Q: What does r2SCAN+rVV10 give for SrSnS3 in Pnma?
A: The volume is 22.6 Å³ per atom.

Task: estimate the r2SCAN meta-GGA result for the (011) surface of Sc2Mg5In in Amm2.
Answer: surface energy 0.91 J/m²